Computed values

cubic MgCu3B (space group Pm-3m), same cell size and shape as MgNi3B
functional: LDA
calculated bandgap: 0.0 eV

tetragonal BaAl4GeSi2 (space group P4/mmm)
functional: HSE06
calculated bandgap: 0.0 eV

Ba2PtCuN (space group P4/mmm)
functional: HSEsol
calculated bandgap: 0.0 eV

Ga4C3 (space group R-3m), -0.8% biaxial strain in the (0001) plane
functional: PBEsol
lowest zone-center optical phonon frequency (negative if imaginary): 95.98 cm^-1